crystal	space group	method	minimum optical phonon frequency ω_min at the Γ point (imaginary modes negative) [cm⁻¹]
Hg₂SnS₂Te	P3m1, no. 156	PET-MAD-S 1.6 (machine-learned potential)	-68.19